Computed values

ordered Hf₀.₇₅Zr₀.₂₅O₂ (No. 38), neutral oxygen-site vacancy (site 1 of 6), calculated in a cell of 24 atoms / HSE06@PBE / calculated maximum gap around the Fermi energy: 3.676 eV / calculated E_LUMO − E_HOMO: 2.245 eV
LaY (R3m), (11-20) surface, 5.5 Å film / PBE / mean nearest-neighbour distance: 3.486 Å / slab thickness between the outermost nuclei: 3.756 Å / smallest interatomic separation: 3.396 Å
PdNiGeSi (No. 31), (1 0 0) face, film 6.7 angstroms in thickness / r²SCAN / work function φ: 4.60 eV
Lu₂YN₃ (No. 71), (0 1 0) face, film 4.8 angstroms in thickness / PET-MAD-S 1.6+D3(BJ) (machine-learned potential) / surface energy σ: 1.55 J/m^2